First-principles data

* LaNi₈P₂ (space group C2/m, No. 12), neutral missing nickel atom (next to 9 Ni and 1 P), 33-atom cell, μ_i = μ_i(pure element): rMS-RPBEl (remark: doubtful: it includes the strain energy of another functional's geometry) E_f 1.5 eV